| Compound | Space group | Functional | Result |
|---|---|---|---|
| Dy2MgTiO6 | P21/c | DFT (r2SCAN) | highest zone-centre vibrational wavenumber excluding the longitudinal-optical (LO) shift 703 cm⁻¹; position of the strongest Raman peak between 700 and 1400 cm⁻¹ 703 cm⁻¹; absolute Raman efficiency of the dominant line in the 700–1400 cm⁻¹ window 124.9 10⁻⁹ per cm and steradian; peak area of the strongest Raman mode in the 700–1400 cm⁻¹ region normalized to the area of the entire spectrum 24 %; differential Raman cross-section per unit volume summed over all non-LO lines between 700 and 1400 cm⁻¹ 124.9 10⁻⁹ per cm and steradian |
| LaMnN2 | Pmmn | DFT (r2SCAN) | highest zone-centre vibrational wavenumber excluding the longitudinal-optical (LO) shift 627 cm⁻¹; relative contribution of the strongest band to the total infrared intensity 31 %; IR intensity of the strongest mode 2289 km/mol per formula unit; total IR intensity per unit volume 139.08 km/mol per Å³; position of the strongest IR band 516 cm⁻¹ |
| Pd5Ba | P6/mmm, no. 191 | DFT (r2SCAN) | highest zone-centre vibrational wavenumber excluding the longitudinal-optical (LO) shift 222 cm⁻¹; minimum optical vibrational frequency 58 cm⁻¹; Ba vibrational wavenumber (in phase with its own images) 87.4 cm⁻¹ |
| YCo6P4 | P-6m2 | DFT (r2SCAN) | highest zone-centre vibrational wavenumber excluding the longitudinal-optical (LO) shift 416 cm⁻¹; minimum optical vibrational frequency 106 cm⁻¹; Y vibrational wavenumber (in phase with its own images) 187.8 cm⁻¹ |